First-principles data

CoSn₄ (Ccce, No. 68)
functional: r2SCAN
net magnetic moment μ: 0.00 μB/atom

Ag₂CdO₄ (I4₁/a, No. 88), cobalt substituting for cadmium, Δμ from equilibrium with the host's decomposition products
functional: r2SCAN with HSE06 band edges
remark: further charges may be stable
formation energy at the VBM for charge state +1: 1.00 eV
formation energy at the VBM for charge state 0: 2.34 eV

C₃₂H₂₄N₂O₈Rh₂ (C2/m, No. 12), (001) facet, H-terminated, with C, 2 H, 2 C, 2 C, 2 H, C, H, C, C, 2 H and C₂O₂ beneath, from the bulk band edges
functional: r2SCAN+rVV10
IP: 4.12 eV

C8H4ClN2OTl (P21/c), (012) surface, ending in H over 2 H (out of TlH2), Tl (out of TlH2) and C
functional: r2SCAN+rVV10
Δz of surface H (positive away from the slab center): 0.01 Å